Simulation summary

NaGeF2Br (#11) was studied in PBEsol (remark: doubtful: it relaxed to a cell whose proportions differ from the given one's by over 8%), where its calculated E$_g$ equals 3.61 eV.